Compound; Symmetry; System; Method; Remark; Typical dNN(Si–Si) [Å]; Typical shortest Si–Pd distance for each Si atom [Å]; Typical dNN(Pd–Pd) [Å]
dipalladium silicide; P-62m; atomic site-swapping disorder, long-range order parameter 0.90, where 1 is ordered and 0 random; DFT-PBEsol; a cell changed shape, which a film might not allow; 3.30; 2.39; 2.77